Computed values

| compound | case | theory | remark | energy of molecular adsorption, with negative values meaning bound [eV] |
|---|---|---|---|---|
| amorphous SiO$_{2}$ with 4.1 OH/nm² | triethylaluminium adsorbed, in-plane cell area 1.45 nm² | HSE06-D3(BJ)//r2SCAN+rVV10 | not checked against measurements; one patch of a glass that a learned potential made; the slab has a lower form | -1.24 |